Simulation summary

At the hybrid DFT (HSE06) level, an As dangling bond (backed by one As, one Ga and one In) with added H near the interface of Al2O3 on As-terminated In0.5Ga0.5As(001) (0.9 Å into the In0.5Ga0.5As from interface 1, the upper As-terminated (001) face of In0.5Ga0.5As against Al2O3) (remark: one site in one model; a lower structure may be missing; the defect moves or rebonds away from this site; not checked against measurements) shows an energy required to remove the H atom to a free neutral atom at fixed defect charge -1 of 1.80 eV.
At the r2SCAN+rVV10 level, one H2O molecule on free-standing monolayer 1H-WSe2 with two Se vacancies, one in each face and as close as they can be (dissociated and chemisorbed) (remark: one such state, which may not be the lowest) shows a maximum atomic displacement in the sheet of 0.24 Å and a total spin magnetic moment of 0.00 Bohr magnetons.
At the hybrid DFT (HSE06) level, Nb₅Ga₄ in P6₃/mcm (r2SCAN structure) shows an average carrier speed at the Fermi level of 4.40 ×10⁵ m/s.
At the r2SCAN+rVV10 level, O₂ on amorphous InGaZnO₄ with 6.9 OH/nm² (coverage 0.86 per nm², intact) (remark: one small patch, and a learned potential made the glass; the surface is metastable, as it has a lower form) shows a min. d(H···O), H-bond with surface O-H as the donor of 2.25 Å and a maximum change in O–O bond length upon adsorption of 0.003 Å.
According to PBEsol ΔSCF on r2SCAN+rVV10 geometries, a C atom (in C4H12NSi; bonded to 3 H and N; one of 2 alike) of reacted SiMe2(NMe2)2 (split into C4H12NSi (on Ge and Si) and C2H6N (on Si)) on clean Si₀.₅Ge₀.₅(100)-p(2×2) with buckled dimers (coverage 0.82 per nm²) (remark: not checked against measurements; one random arrangement of the alloy; other products may be lower) has a C 1s XPS chemical shift vs. C bonded to 3 H and one N in gas-phase BDMADMS of -0.18 eV.
According to rev-vdW-DF2, an AbA-CbC-stacked antiparallel bilayer with WS₂ on top of MoS₂ (sites lettered from the bottom, anions in capitals, strained to a common lattice, in an applied vertical field D/ε0, positive upward, atoms held fixed) (remark: not checked against measurements) has an energy relative to AbA BaB stacking at -2 V/nm of 17.84 meV per unit cell, an energy relative to AbA BaB stacking at -1 V/nm of 17.84 meV per unit cell, an energy relative to AbA BaB stacking at -0.4 V/nm of 17.85 meV per unit cell, an energy relative to AbA BaB stacking at 0 V/nm of 17.85 meV per unit cell, an energy relative to AbA BaB stacking at 0.4 V/nm of 17.85 meV per unit cell and an energy relative to AbA BaB stacking at 1 V/nm of 17.85 meV per unit cell.
At the ωB97M-V//ωB97X-D3(BJ) level, gaseous AlH2(NEtMe) (name: (ethylmethylamido)dihydridoaluminium) shows a contribution of nitrogen 2p atomic orbitals to the molecular orbital that loses an electron on vertical ionization of 69 %, a contribution of hydrogen 1s atomic orbitals to the molecular orbital that loses an electron on vertical ionization of 13 %, a contribution of carbon 2p atomic orbitals to the molecular orbital that loses an electron on vertical ionization of 8 %, a contribution of aluminum 3p atomic orbitals to the molecular orbital that loses an electron on vertical ionization of 7 % and an RMS radius of the vertically ionized orbital of 1.5 Å.
At the r2SCAN+rVV10//rev-vdW-DF2 level, SiH₃ adsorbed on Rh(111) with an Si precoverage of 9.9 nm⁻² (1.01 nm² cell) (remark: the same calculation in rev-vdW-DF2 missed its lab check on clean surfaces; the slab's lower magnetic state isn't used) shows an energy of formation from SiH₄(g) and H₂(g) of -0.95 eV.